Task: estimate the r2SCAN+rVV10, from the Fermi surface result for Ca4NiN3 (space group Amm2, No. 38).
Answer: ⟨ħω_p⟩ 2.63 eV

Q: What does r2SCAN meta-GGA give for CdTh(PO4)2 (space group P-1, No. 2)?
A: The V/N is 12 Å³/atom.

Q: What does r2SCAN+rVV10, for the best-conducting or the mean polarisation give for CaIr2Ge2 (space group I4/mmm) (remark: above a zero of ε1 at 2.00 eV that is too damped to count)?
A: The lowest plasmon energy ħω_p (highest-conductivity or averaged polarization) is 16.16 eV.

Q: What does GGA-PBE give for Ta2ReSe6 (space group Cm)?
A: The V/N is 24 Å³/atom.